Calculated properties

r2SCAN+rVV10//rev-vdW-DF2 run on sublimation Zn2(C7H14NS2)4(s) → Zn2(C7H14NS2)4(g) (C7H14NS2 has SMILES CCCCCCNC(=S)[S-]), molecular crystal, SG P-1, 1 f.u./primitive cell (remark: the same calculation in rev-vdW-DF2 missed its lab check on differences between like compounds) finished: static sublimation energy without vibrational contributions = 369.7 kJ mol⁻¹, ΔH_subl at 298 K (est., static energy less 2RT) = 364.7 kJ mol⁻¹
r²SCAN run on beta-silicon nitride, As atom occupying a Si lattice site (As_Si), total spin moment of 1 μB in the -2 charge state and 0 μB in the -3 charge state (remark: it has rearranged away from the named sites; one charge is never the lowest (negative U); such barriers missed their lab check, and real ones can be far lower) finished: electron capture barrier Eb (classical, CCD, initial charge state q = -2) = 0.02 eV, Eb (Marcus), electron capture, q = -2 = 0.02 eV, Marcus barrier for hole capture in charge state -3 = 2.05 eV
CCSD(T)//ωB97X-D3(BJ) run on gas-phase dissociation Hf(NMe2)2 → Hf(NMe2) + NMe2 (remark: not checked against measurements) finished: bond dissociation energy (BDE) at 0 K = 4.06 eV
ωB97M-V//ωB97X-D3(BJ) run on the gas-phase dissociation HCOF⁻ → CHF + O⁻ (remark: not checked against measurements; the ion is at best metastable) finished: dissociation energy (T = 0 K) = 5.88 eV
GGA-PBEsol run on the Σ59 (553)[1-10] symmetric tilt grain boundary in fcc Ag (remark: the same calculation in r2SCAN missed its lab check) finished: grain boundary energy per unit area = 0.577 J/m²
LAK on r2SCAN geometries run on non-crystalline In2O3, O atom (bonded to 4 In; to 3 In without the defect; 3.51 Å from the defect) at interstitial H (charge -1; as a hydroxyl; nearest metals In at 2.7 Å, In at 2.9 Å, In at 2.9 Å, In at 3.0 Å and In at 3.2 Å) (remark: such values missed their lab check; a learned potential made the glass; the structure isn't a minimum in HSE06; it may ionize in a larger cell; metals trap two of the electrons, and in HSE06 such forms are almost never as stable as charge +1; includes a lasting rearrangement of the glass) finished: NQCC C_Q for ¹⁷O = -2.87 MHz
transition-state theory on r2SCAN+rVV10 run on clean (100)-oriented TiN surface, reaction Ru(dmbd)(CO)3 → Ru(CO)3* + dmbd* (Ru(dmbd)(CO)3 = tricarbonyl(2,3-dimethylbutadiene)ruthenium) at a full inhibitor layer of ethanol (bound by EtOH → C2H5O* + ½ H2; 6.7 per nm²), A = 1.78 nm², P = 10 Pa (remark: not checked against measurements; from a constrained structure, not a true saddle; with estimated vibrations) finished: log10 of the pre-exponential factor for the reaction from the adsorbed state in s⁻¹ at 250 °C = 11.1, common logarithm of the forward reaction rate coefficient (per second, from the adsorbed state) at 250 °C = -29.9
HISS + transition-state theory with r2SCAN prefactors run on an O vacancy in amorphous In-Zn oxide (In:Zn = 2:1), 168-atom sample no. 2 (remark: a learned potential made the glass; not checked against measurements; the highest saddle's energy is only estimated) finished: log10 of the defect diffusivity in cm²/s, charge +2, 100 °C = -17.9, log10 of the defect diffusivity in cm²/s, charge +2, 200 °C = -14.1, log10 of the defect diffusivity in cm²/s, charge +2, 300 °C = -11.6, log10 of the defect diffusivity in cm²/s, charge +2, 400 °C = -9.9
non-spin-polarized r2SCAN+rVV10//rev-vdW-DF2 run on RuOF3(a) → RuOF2(a) + F(a) on the Ru(0001) facet (remark: the same calculation in rev-vdW-DF2 missed its lab check; these minima needn't be the lowest) finished: activation barrier of the forward step, referenced to the local minimum just before the saddle point = 0.092 eV, Ea,rev from the local minimum directly following the TS = 0.594 eV
HSE06 ΔSCF on r2SCAN+rVV10 geometries run on hydroxylated monoclinic HfO2(-111), with 2.3 terminal OH and 2.3 bridging OH per nm², surface O atom (bonded to H and Hf, and to Mg of the adsorbate; accepting an H bond from O; 0.2 Å above the adsorbate-free surface's top heavy atom) beside intact adsorbed MgCp2, coverage 0.76 per nm² (remark: its lab check passed, but had no case like this; partly dissociated, with a bond stretched by over 18%) finished: oxygen 1s ionisation energy referred to the adsorbate-free surface's vacuum level after calibration against a single measured line = 536.67 eV, ΔBE(O 1s) vs. the substrate peak = 1.47 eV
r²SCAN run on corundum (alumina), F atom occupying an O lattice site complexed with a N atom occupying an O lattice site (F_O–N_O), lowest-energy configuration for each charge state (remark: its two charges lie on unlike sites or axes; not checked against measurements) finished: (0/+) thermodynamic transition level above the valence band edge = 1.65 eV, ∂(ε(+1/0) − E_VBM)/∂P = 0 meV/GPa, pressure coefficient of the energy separation from the (+1/0) level up to the CBM = 50 meV/GPa
HSE run on H interstitial at the a-SiO2/a-InGaZnO4 interface, structural model 2, 3.5 Å from interface 2 in a-InGaZnO4, bonded to 1 O for q = +1 and to 1 Ga + 1 In for q = -1, EF at the VBM of a-InGaZnO4, relative to H2 molecules (remark: one site in one model; its depth differs with its charge; not checked against measurements) finished: E^f (q = +1) = -3.55 eV
B3LYP-D4/C-PCM run on sixth transition state in the aqueous cleavage of the Si-O bond of SiF3-OSi(NH2)3 (a cluster model of silicon oxynitride) by water (helped by H3PO4), 3 further explicit waters, etchant at 1 mol/L, associative path; at this point: Si-O breaks finished: Si–O distance to the leaving group = 2.352 angstrom, abs(ν_imag) = 59 1/cm
HSE06 ΔSCF on r2SCAN geometries run on MgO in Fm-3m, Cl on O's site, charge +1, atom: O with 6 Mg at 1.94 to 2.13 Å, 4.3 Å from the defect (remark: such values missed their lab check) finished: binding-energy shift of the O 1s photoemission peak from its position in the defect-free material = 0.53 eV
binary-encounter-Bethe (BEB) theory on Hartree-Fock orbitals with an ωB97M-V threshold run on gaseous CHF2CHF2, name: 1,1,2,2-tetrafluoroethane (remark: its ionization threshold is unsure) finished: maximum of the total ionization cross section σ_ion(E) for electron collisions = 7.28 Å²
PBEsol ΔSCF on r2SCAN geometries run on diamond cubic silicon in Fd-3m, Ga on a lattice site complexed with Ga on a lattice site (Ga_Si–Ga_Si), charge 0, atom: Si with 3 Si at 2.34 to 2.37 Å and 1 Ga at 2.36 Å, 2.4 Å from the defect (remark: such values missed their lab check; one k-point can split like atoms by about 0.3 eV; the frozen core may make Si's shifts 10 to 20% too large) finished: binding-energy shift of the Si 2p photoemission peak from its position in the defect-free material = -0.29 eV
HSE run on O-deficient site (V_O) with added F close to the a-HfO2/a-In2O3 interface, 5.4 angstroms inside the HfO2 (amorphous) from interface 1 (remark: one site in one model) finished: net spin magnetic moment in charge state +1 = 0.00 μB, closest-neighbor bond length of the F atom, to Hf, charge state +1 = 2.112 angstrom, IAO charge of the F atom, charge state +1 = -0.48 e
r2SCAN+rVV10 run on CH3-terminated amorphous SiO2 (4.1 Si-CH3 nm⁻²), O atom (in C5H10O2; bonded to H and C) of reacted tBuCOOH (turned into C6H13O2 (with CH3 from the slab, on Si)), coverage = 0.69/nm2 (remark: one small patch, and a learned potential made the glass; other products may be lower) finished: length of the O–H bond = 0.96 angstrom, length of the O–C bond = 1.41 angstrom, vertical distance above the highest heavy atom of the adsorbate-free surface = -0.7 angstrom
HSE06-D3(BJ)//r2SCAN+rVV10 run on clean Si(001)-(2×1) apart from the reaction site, reaction PH2* → PH* + H* (decomposition of an adsorbed fragment; the group's H moves to a surface Si atom that is two bonds from its site, and its P atom bonds to a surface Si atom that is two bonds from its site) at the two atoms of one dimer (Si-PH2 and Ge-H), periodic surface cell, 2.36 nm² (remark: not checked against measurements; a bare dimer is flat rather than buckled in some state) finished: E_rxn = -0.24 eV, ΔEr (product at best site found) = -0.52 eV
ωB97M-V//ωB97X-D3(BJ) run on gas-phase dissociative ionization e⁻ + CNMe → CN + CH3⁺ + 2 e⁻, parent molecule: methyl isocyanide finished: thermochemical reaction threshold ΔE(0 K) = 14.30 eV
r2SCAN+rVV10//rev-vdW-DF2 run on reaction TiCpCl3* → TiCl3* + (Cp)* on Al-terminated Al3Ti(110) (remark: the same calculation in rev-vdW-DF2 missed its lab check; may include the slab's own magnetism; only an estimate, as no saddle converged) finished: reaction barrier measured from the adsorbed reactant = 0.78 eV, saddle-point energy with respect to the gaseous reactant = -0.35 eV
ωB97M-V//ωB97X-D3(BJ) run on reaction SnCl2(g) + e⁻ → SnCl⁺(g) + Cl⁻(g) + e⁻ (remark: not checked against measurements) finished: thermochemical reaction threshold ΔE(0 K) = 7.48 eV
PBEsol ΔSCF on HSE06 geometries run on Si4O5N2 on (001)-oriented Si, Si atom (bonded to 4 Si at 2.40 to 2.50 Å; 1.9 Å into the Si from the interface) in a stack (remark: atoms' shifts narrowly missed their lab check; one small model of the interface; the frozen core made Si's shifts 12% too large in test molecules) finished: core-level shift (CLS) of Si 2p from its mean binding energy at interior sites of the silicon layer = 0.29 eV, initial-state ΔBE(Si 2p) vs. mean line in the Si interior = 0.30 eV, Si 2p binding-energy shift due to final-state effects (reference: average line inside the silicon) = -0.01 eV
PBE0-D3(BJ)//ωB97X-D3(BJ) run on the gas-phase dissociation SiCl2(thf) → SiCl(thf) + Cl, thf: tetrahydrofuran (remark: not checked against measurements) finished: bond dissociation energy (BDE) at 0 K = 4.37 eV